Simulation summary

Formula, Symmetry, System, Theory, Formation energy [eV per atom], observed
YScV2Ge2, "I4mm, No. 107", -, r²SCAN, -0.68, -
Cu2FeF6, "C2/c, No. 15", -, r2SCAN+U, -2.03, -
Mn3Se2S, "Cmc2_1, No. 36", -, r2SCAN+rVV10, -0.97, -
MgCoCuZn2As3, R-3m, -, r2SCAN+rVV10, -0.24, -
Pt2SnVSe6, "P2_1/m, No. 11", -, r2SCAN+rVV10, -0.55, -
SrLa2MnO6, "P2_1/m, No. 11", -, HSE06, -2.86, -
Bi2ZrSnS6, P21/m, -, r2SCAN+rVV10, -0.85, -
MoSeF7, "P-3m1, No. 164", -, r2SCAN+U+rVV10, -2.10, -
Cu2VS2, "P-1, No. 2", -, r2SCAN+rVV10, -0.62, -
GdRuO3 perovskite, -, -, HSE06, -2.29, -
Sr5GeP2, "I-4, No. 82", -, r²SCAN, -0.96, -
BaZrNbSe5, "P-1, No. 2", -, r²SCAN, -1.53, -
Fe2BeSi, "I4/mmm, No. 139", -, r²SCAN, -0.17, -
ZnNi4NbO8, "R3m, No. 160", -, r2SCAN+U, -1.65, -
Zr3Ge2, P4/mbm, -, r²SCAN, -0.89, -
KNbMoO6, "P4_1, No. 76", -, r2SCAN+rVV10, -2.51, -
orthorhombic FeGaO3, Pna21, -, r²SCAN, -1.87, -
Ni2NbSi, Pmn21, no spin, r²SCAN, -0.53, -
RhSbTeO6, P-1, -, r2SCAN+rVV10, -1.25, -
antiperovskite Sr3PbO, Pm-3m, -, r2SCAN+rVV10, -1.70, -
U3N5, "P6_3/mmc, No. 194", -, r²SCAN, -1.53, -
YHfSi, "P4/nmm, No. 129", -, r²SCAN, -0.68, -
NiInO3, R3, -, HSE06, -1.27, -
CdMn2UO6, "Ibca, No. 73", -, r2SCAN+U, -2.44, -
Na2BaO2, "I-42d, No. 122", -, r²SCAN, -1.73, -
Fr6Te2S, "I4/mmm, No. 139", -, r2SCAN+rVV10, -1.14, -
magnesium telluride, "Cmc2_1, No. 36", -, r2SCAN+rVV10, -0.96, "MgTe (wurtzite, P63mc): formation enthalpy = -209.2 kJ/mol (298 K)"
BaMoAgP3, "P-1, No. 2", -, r²SCAN, -0.55, -
CuFePtCr2Te4, P3m1, -, r²SCAN, -0.17, -
Cr4Sb2P3, "Pmn2_1, No. 31", -, r2SCAN+rVV10, -0.36, -
ZrZn11, "Pm-3m, No. 221", -, r²SCAN, -0.17, -
PdTiF6, "Fm-3m, No. 225", -, r²SCAN, -2.81, -